DFT results

PET-MAD-S 1.6 (machine-learned potential) run on Rh3Pt4 [Immm, no. 71], +2.4% uniaxial strain parallel to [001] finished: energy relative to the unstrained cell = 4.668 meV/atom, uniaxial stress, positive in tension = 3.993 GPa
PET-MAD-S 1.6 (machine-learned potential) run on SnCd4Se4Te [R3m, no. 160], +2.4% equibiaxial strain in (0001), other strain components zero finished: energy relative to the unstrained cell = 11.05 meV/atom, mean in-plane stress, positive in tension = 2.840 GPa
PBEsol run on Rh4CuAl5 [P4/mmm, no. 123], (001)-plane biaxial strain: -2.4% finished: energy relative to the unstrained cell = 15.85 meV/atom, mean in-plane stress, positive in tension = -7.781 GPa
PET-OMat-S (machine-learned potential) run on orthorhombic AgCNS [Pnnm], +1% biaxial strain in the (001) plane finished: energy relative to the unstrained cell = 0.268 meV/atom, mean in-plane stress, positive in tension = 0.202 GPa
MACE-MPA-0 (machine-learned potential) run on strontium zinc oxide (SrZnO2) [R-3m, no. 166], +2% equibiaxial strain in (10-10), other strain components zero finished: energy relative to the unstrained cell = 7.749 meV/atom, mean in-plane stress, positive in tension = 3.052 GPa
PBEsol run on Sn3Si6C [Imm2], +1% biaxial strain in the (001) plane finished: energy relative to the unstrained cell = 1.749 meV/atom, mean in-plane stress, positive in tension = 1.299 GPa
rSCAN run on tetragonal platinum(II) sulfide, (001)-plane biaxial strain: +1.5% finished: energy relative to the unstrained cell = 4.271 meV/atom, mean in-plane stress, positive in tension = 2.527 GPa
WC run on CdHg2S2Se [R3m, no. 160], (0001)-plane biaxial strain: -1.5% finished: energy relative to the unstrained cell = 3.267 meV/atom, mean in-plane stress, positive in tension = -1.292 GPa
r2SCAN+rVV10 run on beta-tin selenide, (001)-plane biaxial strain: +1.5% finished: energy relative to the unstrained cell = 2.398 meV/atom, mean in-plane stress, positive in tension = 0.934 GPa
EAM (force field) run on Ti4CoCu [P4/mmm, no. 123], (110)-plane biaxial strain: +0.5% (remark: doubtful: it relaxed to a cell whose proportions differ from the given one's by over 8%) finished: energy relative to the unstrained cell = 0.506 meV/atom, mean in-plane stress, positive in tension = 1.031 GPa
PET-OMat-S (machine-learned potential) run on MgMnO2 [P2_1/m, no. 11], [100], [010] shear strain component = +2.25% finished: energy relative to the unstrained cell = 1.215 meV/atom, shear stress = 1.653 GPa
PET-OMat-S (machine-learned potential) run on Ge3Si2C [Cm, no. 8], (001)-plane biaxial strain: +2% finished: energy relative to the unstrained cell = 7.765 meV/atom, mean in-plane stress, positive in tension = 3.471 GPa